Calculated properties

Q: What does r2SCAN meta-GGA give for YAu3O6 (C2/c)?
A: The volumetric mass density is 9.55 g cm⁻³, the ΔE vs. competing phases is -9 meV/atom and the cohesive energy is 4.26 eV atom⁻¹.

Q: What does r2SCAN meta-GGA give for TaFe2Rh (Fm-3m)?
A: The volumetric mass density is 11.79 g cm⁻³, the ΔE vs. competing phases is 173 meV/atom, the cohesive energy is 5.78 eV atom⁻¹ and the N(E<sub>F</sub>) is 1.09 per eV per atom.

Q: What does DFT (PBEsol) give for CoPd<sub>6</sub>AuSe<sub>4</sub>S<sub>4</sub> (#81)?
A: The volumetric mass density is 7.72 g cm⁻³, the ΔE vs. competing phases is 112 meV/atom and the N(E<sub>F</sub>) is 0.28 per eV per atom.

Q: What does r2SCAN meta-GGA give for BaAlSn<sub>3</sub> (#143)?
A: The volumetric mass density is 5.36 g cm⁻³, the ΔE vs. competing phases is 36 meV/atom, the cohesive energy is 3.46 eV atom⁻¹ and the N(E<sub>F</sub>) is 0.12 per eV per atom.

Q: What does r2SCAN meta-GGA give for calcium hydride (CaH<sub>2</sub>) (#225)?
A: The volumetric mass density is 1.76 g cm⁻³ and the cohesive energy is 2.90 eV atom⁻¹.
Experiment gives CaH2 (Pnma) a cohesive energy of 2.75 eV per atom. Experiment gives CaH2 (distorted PbCl2 type, Pnma) a density of 1.9 g/cm³.

Task: estimate the r2SCAN+rVV10 result for NiSnSb2S6 (P-1).
Answer: volumetric mass density 4.51 g cm⁻³, ΔE vs. competing phases 44 meV/atom and cohesive energy 3.62 eV atom⁻¹

Task: estimate the r2SCAN+rVV10 result for ScS<sub>2</sub> (#2).
Answer: volumetric mass density 3.04 g cm⁻³, ΔE vs. competing phases 58 meV/atom and cohesive energy 5.24 eV atom⁻¹

Task: estimate the r2SCAN meta-GGA result for CaLa<sub>2</sub>PtO<sub>6</sub> (#11) (without spin polarization).
Answer: volumetric mass density 6.88 g cm⁻³ and cohesive energy 6.00 eV atom⁻¹

Task: estimate the r2SCAN meta-GGA result for Y7Zn2H10 (I4/mmm).
Answer: volumetric mass density 4.75 g cm⁻³, ΔE vs. competing phases 1 meV/atom, cohesive energy 3.62 eV atom⁻¹ and N(E<sub>F</sub>) 0.27 per eV per atom

Q: What does r2SCAN meta-GGA give for RhSF (#12)?
A: The volumetric mass density is 5.28 g cm⁻³, the ΔE vs. competing phases is 43 meV/atom and the cohesive energy is 4.26 eV atom⁻¹.

Q: What does r2SCAN meta-GGA give for BaHfSnTe₅ (#2)?
A: The volumetric mass density is 5.89 g cm⁻³, the ΔE vs. competing phases is 41 meV/atom and the cohesive energy is 3.82 eV atom⁻¹.

Task: estimate the r2SCAN meta-GGA result for BaZrSnO5 (R-3m).
Answer: volumetric mass density 6.35 g cm⁻³, ΔE vs. competing phases 56 meV/atom and cohesive energy 6.05 eV atom⁻¹

Task: estimate the r2SCAN meta-GGA result for ScW<sub>2</sub>N<sub>5</sub> (#2).
Answer: volumetric mass density 7.53 g cm⁻³, ΔE vs. competing phases 64 meV/atom, cohesive energy 6.32 eV atom⁻¹ and N(E<sub>F</sub>) 0.06 per eV per atom

Q: What does r2SCAN meta-GGA give for Ta3W4 (C2/m) (no spin)?
A: The volumetric mass density is 18.22 g cm⁻³, the cohesive energy is 8.04 eV atom⁻¹ and the N(E<sub>F</sub>) is 0.605 per eV per atom.

Task: estimate the r2SCAN meta-GGA result for niobium monoxide (NbO) (#221).
Answer: volumetric mass density 7.23 g cm⁻³, ΔE vs. competing phases -51 meV/atom, cohesive energy 6.85 eV atom⁻¹ and N(E<sub>F</sub>) 0.35 per eV per atom
When it is measured, the density is 7.3 g/cm³ (cubic, theoretical density) and the cohesive energy is 7.3 eV per atom (heat of atomization of crystalline solid).

Task: estimate the r2SCAN meta-GGA result for SrCaAgF5 (Pna21).
Answer: volumetric mass density 4.86 g cm⁻³, ΔE vs. competing phases 42 meV/atom and cohesive energy 4.82 eV atom⁻¹

Q: What does r2SCAN+rVV10 give for Al<sub>2</sub>ZrS<sub>5</sub> (#12)?
A: The volumetric mass density is 3.32 g cm⁻³, the ΔE vs. competing phases is 17 meV/atom and the cohesive energy is 5.05 eV atom⁻¹.

Q: What does r2SCAN+U give for CeMnInCl<sub>6</sub> (#102)?
A: The volumetric mass density is 3.16 g cm⁻³ and the ΔE vs. competing phases is 86 meV/atom.

Q: What does r2SCAN meta-GGA give for Li2Cu5AsCl (P4/nmm)?
A: The volumetric mass density is 5.81 g cm⁻³, the ΔE vs. competing phases is 33 meV/atom, the cohesive energy is 3.55 eV atom⁻¹ and the N(E<sub>F</sub>) is 0.28 per eV per atom.

Q: What does r2SCAN+rVV10 give for Y<sub>2</sub>Zn<sub>2</sub>Se<sub>5</sub> (#137)?
A: The volumetric mass density is 5.41 g cm⁻³ and the cohesive energy is 4.40 eV atom⁻¹.

Task: estimate the r2SCAN meta-GGA result for TaMoCrC (#129).
Answer: volumetric mass density 10.81 g cm⁻³, ΔE vs. competing phases 14 meV/atom, cohesive energy 6.51 eV atom⁻¹ and N(E<sub>F</sub>) 0.20 per eV per atom

Q: What does r2SCAN+U give for MnGa<sub>3</sub>O<sub>6</sub> (#73)?
A: The volumetric mass density is 5.91 g cm⁻³ and the ΔE vs. competing phases is 26 meV/atom.

Q: What does r2SCAN meta-GGA give for GdIn<sub>2</sub>O<sub>4</sub> (#11)?
A: The volumetric mass density is 7.19 g cm⁻³, the ΔE vs. competing phases is 54 meV/atom, the cohesive energy is 5.27 eV atom⁻¹ and the N(E<sub>F</sub>) is 0.05 per eV per atom.

Q: What does r2SCAN meta-GGA give for Sr2MnOS3 (P1)?
A: The volumetric mass density is 3.54 g cm⁻³, the ΔE vs. competing phases is 54 meV/atom and the cohesive energy is 4.66 eV atom⁻¹.